Simulation summary

B4Ta3 [Immm, No. 71], (101) slab
functional: r2SCAN meta-GGA
surface energy: 2.88 J/m²

MgO4SiV [P4_122, No. 91]
functional: r2SCAN+U
density: 4.10 g/cm³
energy above competing phases: 30 meV/atom

HPSr2 [P2_1/c, No. 14]
functional: r2SCAN+rVV10
volume: 24.5 Å³ per atom

In8Pb2Tl [I4/mmm, No. 139]
functional: PBEsol with the coupling to phonons
Sommerfeld coefficient γ: 24.47 mJ/(mol K²)

N12W4Zr3 [P4/nbm, No. 125], (111) slab
functional: r2SCAN meta-GGA
ionization potential: 4.80 eV

As2CdSi [Pmc2_1, No. 26]
functional: HSEsol
volume: 23.4 Å³ per atom

NiCr2O7 [P21], (001) surface
functional: r2SCAN+U
surface energy: 0.30 J/m²

MgO6Rh2Ti [R3, No. 146]
functional: r2SCAN+U, Reuss's bound at 300 K
Reuss bulk modulus at 300 K by r2SCAN+U: 206.5 GPa